Calculated properties

| compound | symmetry | case | theory | remark | result |
|---|---|---|---|---|---|
| HfZrNbN3 | P3m1 | - | PBEsol | - | density of states within about 0.2 eV of the Fermi level 0.359 states/eV per atom |
| TaWMo2P4 | Pmm2 | +1.6% biaxial strain in the (001) plane, other dimensions held | PBE | - | density of states within about 0.2 eV of the Fermi level 0.398 states/eV per atom; energy relative to the unstrained cell 12.52 meV/atom; mean in-plane stress, positive in tension 8.265 GPa |
| aluminum phosphide (Al4P3) | R-3m | - | optB88-vdW | doubtful | density of states within about 0.2 eV of the Fermi level 0.196 states/eV per atom |
| gold aluminum telluride (AuAlTe2) | P3m1 | - | optB88-vdW | - | density of states within about 0.2 eV of the Fermi level 0.239 states/eV per atom; mean Fermi velocity 2.658 10⁵ m/s |